DFT results

| Crystal | Space group | Case | Theory | Remark | Result |
|---|---|---|---|---|---|
| gas-phase DEA pathway of IrH(CO)₄ with IrH(CO)₃⁻ as the ionic fragment and CO as the neutral fragment | - | - | PBE0-D3(BJ)//ωB97X-D3(BJ) | not checked against measurements | 0 K thermochemical threshold energy -0.17 eV |
| zinc-blende GeSi | F4̄3m, cubic | Oᵢ, ordered structure, neutral charge state, defect concentration 1×10²⁰ cm⁻³ | PBEsol (partly with r²SCAN force constants) + T-matrix and Boltzmann transport | the same calculation in r2SCAN missed its lab check; from a small supercell, whose images affect the defect strongly; the real, disordered material conducts heat much less well; rough, as an atom is too loosely held to be harmonic | κL (300 K, massless defect, IFC perturbation only) 60.2 W m-1 K-1 |